Relaxed structures from a DFT study of Zr(C2H5)F3 adsorbed on Al-terminated D023-ZrAl3(110)

They can include metastable forms and reference structures, such as a clean host or a free molecule. Learned potentials proposed many of the starting structures, and made any amorphous part.

A slab (Al66C2F3H5Zr19), relaxed in rev-vdW-DF2 with the first 48 atoms held:
95
Lattice="12.1265 0 0 -0.2084 12.1247 0 0 0 25" pbc="T T F"
Al 6.063 0 6
Al 0.993 1.01 6
Al 8.05 2.021 6
Al 2.979 3.031 6
Al 10.036 4.042 6
Al 4.966 5.052 6
Al -0.104 6.062 6
Al 6.952 7.073 6
Al 1.882 8.083 6
Al 8.938 9.094 6
Al 3.869 10.104 6
Al 10.925 11.114 6
Al 3.529 0.505 7.417
Zr 10.662 1.439 7.417
Zr 5.437 2.602 7.417
Al 0.444 3.537 7.417
Al 7.502 4.546 7.417
Zr 2.508 5.481 7.417
Zr 9.41 6.644 7.417
Al 4.416 7.579 7.417
Al 11.474 8.588 7.417
Zr 6.481 9.523 7.417
Zr 1.256 10.685 7.417
Al 8.389 11.62 7.417
Al 6.063 0 8.834
Al 0.993 1.01 8.834
Al 8.05 2.021 8.834
Al 2.979 3.031 8.834
Al 10.036 4.042 8.834
Al 4.966 5.052 8.834
Al -0.104 6.062 8.834
Al 6.952 7.073 8.834
Al 1.882 8.083 8.834
Al 8.938 9.094 8.834
Al 3.869 10.104 8.834
Al 10.925 11.114 8.834
Zr 3.451 0.581 10.25
Al 10.584 1.516 10.25
Al 5.515 2.525 10.25
Zr 0.522 3.46 10.25
Zr 7.423 4.623 10.25
Al 2.43 5.558 10.25
Al 9.488 6.567 10.25
Zr 4.495 7.502 10.25
Zr 11.396 8.665 10.25
Al 6.403 9.599 10.25
Al 1.334 10.608 10.25
Zr 8.467 11.543 10.25
Al 6.063 0.005 11.567
Al 8.056 2.023 11.581
Al 10.033 4.033 11.581
Al 12.016 6.058 11.56
Al 1.885 8.077 11.615
Al 3.871 10.102 11.599
Al 1.01 1.028 11.715
Al 2.98 3.037 11.693
Al 4.978 5.079 11.723
Al 6.926 7.061 11.724
Al 8.932 9.093 11.692
Al 10.907 11.1 11.71
Zr 5.463 2.611 13.033
Zr 2.483 5.502 13.045
Zr 9.405 6.619 13.034
Zr 6.457 9.549 13.049
Zr 1.268 10.661 13.047
Zr 10.676 1.428 13.073
Al 3.476 0.584 13.327
Al 0.525 3.451 13.443
Al 7.426 4.621 13.427
Al 4.413 7.582 13.425
Al 11.388 8.639 13.363
Al 8.462 11.551 13.423
Al 6.104 0.043 14.203
Al 8.069 2.029 14.233
Al 10.036 4.025 14.233
Al 11.993 6.023 14.185
Al 1.823 8.039 14.408
Al 3.936 10.197 14.357
Al 3.013 3.053 14.476
Al 4.96 5.096 14.543
Al 6.913 7.077 14.544
Al 8.911 9.067 14.474
Al 1.015 1.006 14.632
Al 10.9 11.115 14.597
Zr 1.392 10.453 15.95
F 3.497 10.52 16.182
F 1.484 0.435 16.371
F 11.447 10.668 16.361
H 2.316 7.238 16.472
C 1.724 8.163 16.623
H 11.918 7.143 16.742
H 2.404 8.736 17.296
C 0.427 7.794 17.365
H 11.933 8.668 17.622
H 0.638 7.261 18.305

A slab (Al66C2F3H5Zr19), relaxed in rev-vdW-DF2 with the first 48 atoms held:
95
Lattice="12.1265 0 0 -0.2084 12.1247 0 0 0 25" pbc="T T F"
Al 6.063 0 6
Al 0.993 1.01 6
Al 8.05 2.021 6
Al 2.979 3.031 6
Al 10.036 4.042 6
Al 4.966 5.052 6
Al -0.104 6.062 6
Al 6.952 7.073 6
Al 1.882 8.083 6
Al 8.938 9.094 6
Al 3.869 10.104 6
Al 10.925 11.114 6
Al 3.529 0.505 7.417
Zr 10.662 1.439 7.417
Zr 5.437 2.602 7.417
Al 0.444 3.537 7.417
Al 7.502 4.546 7.417
Zr 2.508 5.481 7.417
Zr 9.41 6.644 7.417
Al 4.416 7.579 7.417
Al 11.474 8.588 7.417
Zr 6.481 9.523 7.417
Zr 1.256 10.685 7.417
Al 8.389 11.62 7.417
Al 6.063 0 8.834
Al 0.993 1.01 8.834
Al 8.05 2.021 8.834
Al 2.979 3.031 8.834
Al 10.036 4.042 8.834
Al 4.966 5.052 8.834
Al -0.104 6.062 8.834
Al 6.952 7.073 8.834
Al 1.882 8.083 8.834
Al 8.938 9.094 8.834
Al 3.869 10.104 8.834
Al 10.925 11.114 8.834
Zr 3.451 0.581 10.25
Al 10.584 1.516 10.25
Al 5.515 2.525 10.25
Zr 0.522 3.46 10.25
Zr 7.423 4.623 10.25
Al 2.43 5.558 10.25
Al 9.488 6.567 10.25
Zr 4.495 7.502 10.25
Zr 11.396 8.665 10.25
Al 6.403 9.599 10.25
Al 1.334 10.608 10.25
Zr 8.467 11.543 10.25
Al 6.068 0 11.583
Al 8.051 2.02 11.583
Al 10.025 4.034 11.566
Al 12.019 6.047 11.6
Al 1.891 8.089 11.624
Al 3.877 10.119 11.569
Al 1.011 1.026 11.707
Al 2.967 3.027 11.72
Al 4.971 5.069 11.72
Al 6.945 7.054 11.711
Al 8.944 9.095 11.703
Al 10.927 11.111 11.692
Zr 5.457 2.588 13.035
Zr 1.292 10.692 13.013
Zr 10.674 1.404 13.073
Zr 2.483 5.507 13.054
Zr 9.421 6.625 13.056
Al 11.507 8.579 13.139
Zr 6.503 9.514 13.06
Al 3.488 0.571 13.388
Al 0.514 3.46 13.405
Al 7.437 4.595 13.396
Al 4.473 7.522 13.417
Al 8.504 11.501 13.493
Al 8.054 1.997 14.23
Al 10.013 4.004 14.197
Al 3.893 10.126 14.207
Al 5.878 12.12 14.23
Al 12.022 5.979 14.345
Al 1.926 8.107 14.409
Al 1.056 1.035 14.516
Al 2.986 3.033 14.528
Al 4.962 5.049 14.527
Al 6.918 7.032 14.509
Al 11.022 11.149 14.626
Al 8.886 9.006 14.659
Zr 11.318 8.523 15.887
F 11.694 6.416 16.128
F 1.375 8.423 16.154
F 11.473 10.598 16.377
H 8.102 8.855 16.75
C 9.199 8.911 16.895
H 9.382 9.897 17.352
H 9.303 6.793 17.49
C 9.595 7.785 17.865
H 10.692 7.731 18.082
H 9.152 7.933 18.862

A slab (Al66C2F3H5Zr19), relaxed in rev-vdW-DF2 with the first 48 atoms held:
95
Lattice="12.1265 0 0 -0.2084 12.1247 0 0 0 25" pbc="T T F"
Al 6.063 0 6
Al 0.993 1.01 6
Al 8.05 2.021 6
Al 2.979 3.031 6
Al 10.036 4.042 6
Al 4.966 5.052 6
Al -0.104 6.062 6
Al 6.952 7.073 6
Al 1.882 8.083 6
Al 8.938 9.094 6
Al 3.869 10.104 6
Al 10.925 11.114 6
Al 3.529 0.505 7.417
Zr 10.662 1.439 7.417
Zr 5.437 2.602 7.417
Al 0.444 3.537 7.417
Al 7.502 4.546 7.417
Zr 2.508 5.481 7.417
Zr 9.41 6.644 7.417
Al 4.416 7.579 7.417
Al 11.474 8.588 7.417
Zr 6.481 9.523 7.417
Zr 1.256 10.685 7.417
Al 8.389 11.62 7.417
Al 6.063 0 8.834
Al 0.993 1.01 8.834
Al 8.05 2.021 8.834
Al 2.979 3.031 8.834
Al 10.036 4.042 8.834
Al 4.966 5.052 8.834
Al -0.104 6.062 8.834
Al 6.952 7.073 8.834
Al 1.882 8.083 8.834
Al 8.938 9.094 8.834
Al 3.869 10.104 8.834
Al 10.925 11.114 8.834
Zr 3.451 0.581 10.25
Al 10.584 1.516 10.25
Al 5.515 2.525 10.25
Zr 0.522 3.46 10.25
Zr 7.423 4.623 10.25
Al 2.43 5.558 10.25
Al 9.488 6.567 10.25
Zr 4.495 7.502 10.25
Zr 11.396 8.665 10.25
Al 6.403 9.599 10.25
Al 1.334 10.608 10.25
Zr 8.467 11.543 10.25
Al 8.052 2.019 11.599
Al 10.037 4.046 11.568
Al -0.097 6.065 11.582
Al 1.88 8.075 11.581
Al 3.863 10.099 11.559
Al 5.855 12.12 11.612
Al 0.988 1.009 11.692
Al 2.959 3.019 11.709
Al 4.982 5.074 11.714
Al 6.953 7.08 11.693
Al 8.95 9.121 11.725
Al 10.899 11.102 11.724
Zr 10.641 1.464 13.049
Zr 5.447 2.584 13.035
Zr 9.435 6.651 13.034
Zr 6.455 9.547 13.049
Zr 1.251 10.661 13.035
Zr 2.52 5.471 13.073
Al 7.446 4.624 13.337
Al 3.446 0.556 13.352
Al 0.52 3.468 13.426
Al 4.495 7.496 13.44
Al 11.399 8.661 13.425
Al 8.394 11.617 13.437
Al 10.074 4.082 14.204
Al -0.086 6.069 14.234
Al 1.88 8.066 14.233
Al 3.837 10.072 14.184
Al 8.121 2.101 14.351
Al 5.805 12.1 14.393
Al 0.969 0.984 14.475
Al 6.984 7.097 14.476
Al 8.935 9.132 14.547
Al 10.888 11.117 14.546
Al 2.962 3.024 14.605
Al 4.983 5.05 14.633
Zr 5.582 2.397 15.945
F 7.684 2.377 16.18
F 3.514 2.561 16.375
F 5.444 4.503 16.385
H 5.686 11.213 16.473
C 5.595 0.137 16.656
H 4.494 0.085 16.783
H 7.356 0.42 17.934
C 6.269 0.572 17.971
H 6.117 1.646 18.235
H 5.855 0.023 18.83

A slab (Al66C2F3H5Zr19), relaxed in rev-vdW-DF2 with the first 48 atoms held:
95
Lattice="12.1265 0 0 -0.2084 12.1247 0 0 0 25" pbc="T T F"
Al 6.063 0 6
Al 0.993 1.01 6
Al 8.05 2.021 6
Al 2.979 3.031 6
Al 10.036 4.042 6
Al 4.966 5.052 6
Al -0.104 6.062 6
Al 6.952 7.073 6
Al 1.882 8.083 6
Al 8.938 9.094 6
Al 3.869 10.104 6
Al 10.925 11.114 6
Al 3.529 0.505 7.417
Zr 10.662 1.439 7.417
Zr 5.437 2.602 7.417
Al 0.444 3.537 7.417
Al 7.502 4.546 7.417
Zr 2.508 5.481 7.417
Zr 9.41 6.644 7.417
Al 4.416 7.579 7.417
Al 11.474 8.588 7.417
Zr 6.481 9.523 7.417
Zr 1.256 10.685 7.417
Al 8.389 11.62 7.417
Al 6.063 0 8.834
Al 0.993 1.01 8.834
Al 8.05 2.021 8.834
Al 2.979 3.031 8.834
Al 10.036 4.042 8.834
Al 4.966 5.052 8.834
Al -0.104 6.062 8.834
Al 6.952 7.073 8.834
Al 1.882 8.083 8.834
Al 8.938 9.094 8.834
Al 3.869 10.104 8.834
Al 10.925 11.114 8.834
Zr 3.451 0.581 10.25
Al 10.584 1.516 10.25
Al 5.515 2.525 10.25
Zr 0.522 3.46 10.25
Zr 7.423 4.623 10.25
Al 2.43 5.558 10.25
Al 9.488 6.567 10.25
Zr 4.495 7.502 10.25
Zr 11.396 8.665 10.25
Al 6.403 9.599 10.25
Al 1.334 10.608 10.25
Zr 8.467 11.543 10.25
Al 8.05 2.016 11.608
Al 10.034 4.047 11.57
Al -0.095 6.064 11.582
Al 1.88 8.075 11.582
Al 3.863 10.102 11.569
Al 5.859 12.121 11.596
Al 0.982 1.006 11.685
Al 2.956 3.013 11.715
Al 4.982 5.069 11.71
Al 6.954 7.078 11.69
Al 8.953 9.12 11.722
Al 10.898 11.103 11.723
Zr 9.439 6.651 13.032
Zr 6.458 9.543 13.044
Zr 1.25 10.658 13.033
Zr 10.634 1.469 13.05
Zr 5.441 2.582 13.052
Zr 2.524 5.471 13.068
Al 7.452 4.624 13.325
Al 3.449 0.541 13.35
Al 0.536 3.46 13.439
Al 4.491 7.503 13.428
Al 11.402 8.66 13.423
Al 8.388 11.626 13.431
Al 10.073 4.082 14.206
Al -0.083 6.063 14.234
Al 1.881 8.063 14.234
Al 3.836 10.062 14.206
Al 5.791 12.044 14.349
Al 8.102 2.113 14.386
Al 0.956 0.975 14.453
Al 6.987 7.098 14.468
Al 8.938 9.134 14.539
Al 10.884 11.117 14.542
Al 2.995 3.014 14.64
Al 4.995 5.071 14.6
Zr 5.51 2.433 15.96
F 5.794 0.34 16.181
F 7.641 2.364 16.198
F 5.522 4.517 16.353
H 2.475 0.591 16.814
C 3.255 2.641 16.801
H 2.274 3.158 16.761
C 3.048 1.269 17.469
H 3.816 3.322 17.482
H 3.993 0.748 17.695
H 2.506 1.363 18.422

A slab (Al66C2F3H5Zr19), relaxed in rev-vdW-DF2 with the first 48 atoms held:
95
Lattice="12.1265 0 0 -0.2084 12.1247 0 0 0 25" pbc="T T F"
Al 6.063 0 6
Al 0.993 1.01 6
Al 8.05 2.021 6
Al 2.979 3.031 6
Al 10.036 4.042 6
Al 4.966 5.052 6
Al -0.104 6.062 6
Al 6.952 7.073 6
Al 1.882 8.083 6
Al 8.938 9.094 6
Al 3.869 10.104 6
Al 10.925 11.114 6
Al 3.529 0.505 7.417
Zr 10.662 1.439 7.417
Zr 5.437 2.602 7.417
Al 0.444 3.537 7.417
Al 7.502 4.546 7.417
Zr 2.508 5.481 7.417
Zr 9.41 6.644 7.417
Al 4.416 7.579 7.417
Al 11.474 8.588 7.417
Zr 6.481 9.523 7.417
Zr 1.256 10.685 7.417
Al 8.389 11.62 7.417
Al 6.063 0 8.834
Al 0.993 1.01 8.834
Al 8.05 2.021 8.834
Al 2.979 3.031 8.834
Al 10.036 4.042 8.834
Al 4.966 5.052 8.834
Al -0.104 6.062 8.834
Al 6.952 7.073 8.834
Al 1.882 8.083 8.834
Al 8.938 9.094 8.834
Al 3.869 10.104 8.834
Al 10.925 11.114 8.834
Zr 3.451 0.581 10.25
Al 10.584 1.516 10.25
Al 5.515 2.525 10.25
Zr 0.522 3.46 10.25
Zr 7.423 4.623 10.25
Al 2.43 5.558 10.25
Al 9.488 6.567 10.25
Zr 4.495 7.502 10.25
Zr 11.396 8.665 10.25
Al 6.403 9.599 10.25
Al 1.334 10.608 10.25
Zr 8.467 11.543 10.25
Al 6.066 0 11.583
Al 8.05 2.017 11.583
Al 10.024 4.034 11.567
Al 12.02 6.045 11.605
Al 1.894 8.087 11.62
Al 3.875 10.116 11.569
Al 1.01 1.022 11.71
Al 2.965 3.026 11.72
Al 4.971 5.068 11.72
Al 6.943 7.055 11.71
Al 8.947 9.096 11.706
Al 10.922 11.109 11.696
Zr 5.455 2.589 13.036
Zr 9.418 6.62 13.039
Zr 1.278 10.683 13.029
Zr 10.671 1.409 13.07
Zr 2.485 5.505 13.054
Al 11.515 8.556 13.128
Zr 6.508 9.514 13.066
Al 3.481 0.57 13.391
Al 0.512 3.464 13.413
Al 7.435 4.6 13.402
Al 4.481 7.52 13.414
Al 8.495 11.511 13.487
Al 8.053 2.002 14.231
Al 10.014 4.007 14.201
Al 3.894 10.129 14.205
Al 5.875 12.122 14.231
Al 12.015 5.982 14.361
Al 1.95 8.101 14.403
Al 1.044 1.032 14.519
Al 2.986 3.032 14.528
Al 4.963 5.052 14.53
Al 6.926 7.04 14.513
Al 8.934 9.021 14.632
Al 10.986 11.153 14.634
Zr 11.405 8.569 15.892
F 11.681 6.456 16.147
F 1.456 8.4 16.169
F 11.35 10.639 16.414
H 9.173 7.299 16.916
C 9.363 8.385 16.974
H 8.377 8.877 17.001
H 11.248 8.52 18.201
C 10.141 8.73 18.252
H 10.06 9.792 18.514
H 9.826 8.114 19.108
